First-principles data

tetragonal GaInTeO6 [P4_2nm] | G0W0 with the Wannier-Mott model (from r²SCAN) (remark: with the binding by the Wannier-Mott model) | calculated Eg^opt (G0W0+BSE) 3.10 eV | lowest direct excitonic transition energy from G₀W₀ and the Bethe–Salpeter equation 3.10 eV
cadmium telluride/CdxMg1−xTe (x = 0.6875) heterostructure, coherently strained to (001)-oriented Cd0.6875Mg0.3125Te | HSE06 + SOC | CBO (Cd0.6875Mg0.3125Te − CdTe) 0.274 eV | VBO (CdTe − Cd0.6875Mg0.3125Te) 0.207 eV | calculated energy gap of CdTe 1.26 eV | calculated energy gap of Cd0.6875Mg0.3125Te 1.74 eV
indium on top of germanium(110) | r2SCAN meta-GGA | interfacial energy γ 0.405 J/m^2
cubic Co2Ti4O [Fd-3m] | r2SCAN meta-GGA | E_f -1.1 eV/atom
orthorhombic dicobalt silicide (101)/cubic boron arsenide (110) | r²SCAN+rVV10 (remark: this method failed a lab check: work of separation) | work of separation per unit area 2.79 J/m^2
P63/mmc WSe2(0001) on P-3m1 Tm2O2S(0001) | r²SCAN+rVV10 with HSE06 band edges (remark: 4f levels left out) | VBO (WSe2 − Tm2O2S) 0.809 eV | CBO (WSe2 − Tm2O2S) -1.91 eV
amorphous Ta0.6Nd0.4O2.1 gate dielectric on 4H-SiC | r²SCAN with hybrid band edges (remark: a learned potential made the glass; 4f levels left out) | VBO (4H-SiC − Ta0.6Nd0.4O2.1) 2.19 eV
cubic potassium chloride (100)/pyrite-type ruthenium ditelluride (100) | r²SCAN+rVV10 | work of separation per unit area 0.248 J/m^2 | minimum distance across the interface d_min 3.50 Å | dipole-induced potential shift at the interface -0.467 eV
fcc copper(110)/rutile iridium oxide (100) | r²SCAN+rVV10 | work of separation per unit area 2.49 J/m^2 | minimum distance across the interface d_min 1.91 Å | CPD -1.71 eV
hexagonal beryllium oxide (0001)A/perovskite lanthanum rhodate (110) stack | r²SCAN+rVV10 with HSE06 band edges | VBO (BeO − LaRhO3) -2.68 eV | CBO (BeO − LaRhO3) 4.77 eV
hexagonal Zr8Te [P-6m2] | r2SCAN meta-GGA | maximum magnetic moment on an individual atom 0.24 Bohr magnetons | saturation magnetization 0.07 T | spin polarization ratio at the Fermi energy (absolute value) 12 % | ferromagnetic stabilization energy relative to the lowest competing magnetic order 5 meV per magnetic atom
fcc copper(111)/tetragonal zinc fluoride (110) interface | r²SCAN+rVV10 with HSE06 band edges (remark: this method failed a lab check: a barrier's change between two metals on one substrate) | Schottky barrier Φn 1.61 eV | Schottky barrier Φp 4.54 eV
trigonal BeCuLaSi2S7(10-11) surface [P3_1] | r2SCAN meta-GGA (remark: may be polar) | surface energy σ 0.5 J/m^2
cubic sodium bromide (100)/rock-salt lithium iodide (100) stack, coincidence cell 2 | r²SCAN+rVV10 with HSE06 band edges | VBO (NaBr − LiI) -1.13 eV | CBO (NaBr − LiI) -0.759 eV
β-Ga2O3/β-(AlxGa1−x)2O3 (x = 0.375) heterostructure, coherently strained to (010)-oriented β-AlGaO3 | a dielectric-dependent hybrid + SOC | CBO (β-Al0.75Ga1.25O3 − β-Ga2O3) 0.820 eV | calculated energy gap of β-Ga2O3 5.23 eV | calculated energy gap of β-Al0.75Ga1.25O3 6.04 eV
rock-salt lanthanum bismuthide (100)/hexagonal cadmium sulfide (10-10) | r²SCAN+rVV10 | minimum distance across the interface d_min 2.88 Å | dipole-induced potential shift at the interface -0.870 eV
AlxGa1−xN (x = 0.125)/aluminum nitride heterostructure, coherently strained to (0001)-oriented AlN | HSE06 + SOC (remark: this method failed a lab check: barrier for holes) | VBO (Al0.125Ga0.875N − AlN) 0.778 eV
Fm-3m Pt(100) on P4/nmm LaCuOSe(102) | r²SCAN+rVV10 (remark: this method failed a lab check: work of separation) | work of separation per unit area 2.07 J/m^2
monoclinic lanthanum disilicate (011)/tetragonal BST50(100) [perovskite (110)] | r²SCAN+rVV10 | work of separation per unit area 0.950 J/m^2 | minimum distance across the interface d_min 2.29 Å | dipole-induced potential shift at the interface -1.45 eV
orthorhombic calcium sulfate (001)/hexagonal zinc oxide (10-10) | r²SCAN+rVV10 | work of separation per unit area 0.616 J/m^2 | minimum distance across the interface d_min 2.04 Å | dipole-induced potential shift at the interface -0.287 eV
tetragonal bismuth oxytelluride (103)/rhombohedral cesium dichloroiodide (12-32) | r²SCAN+rVV10 | work of separation per unit area 0.268 J/m^2 | minimum distance across the interface d_min 3.17 Å | dipole-induced potential shift at the interface 0.824 eV
orthorhombic BiTi8O7(010)/orthorhombic barium chloride (001) interface | r²SCAN+rVV10 with HSE06 band edges (remark: this method failed a lab check: a barrier's change between two metals on one substrate) | Schottky barrier Φn 2.74 eV | Schottky barrier Φp 3.51 eV
cubic titanium nitride (100)/fluorite calcium fluoride (110) | r²SCAN+rVV10 | minimum distance across the interface d_min 2.12 Å | dipole-induced potential shift at the interface 1.36 eV
InxAl1−xP (x = 0.6875)/germanium heterostructure, coherently strained to (110)-oriented Ge | HSE06 + SOC (remark: this method failed a lab check: barrier for electrons) | CBO (Ge − In0.6875Al0.3125P) -0.226 eV